Calculated properties

crystal & system & theory & remark & result \\
\hline
Al diffusion in bulk fcc Ir & - & RPBE & the same calculation in r2SCAN missed its lab check & diffusion activation energy Q, including any defect formation 3.85 eV \\
Re diffusion along the coincidence-site-lattice interface between Mo(110) and Ti-terminated TiN(111) & lattices matched 14:13 by surface cells, in-plane rotation 0.8°, TiN lattice strained to fit by 0.2% and -2.7% & PBEsol & the same calculation in r2SCAN missed its lab check; an idealized interface & activation enthalpy of diffusion in the [-111] direction, including any defect formation enthalpy 4.15 eV; activation enthalpy of diffusion in the [1-12] direction, including any defect formation enthalpy 4.15 eV \\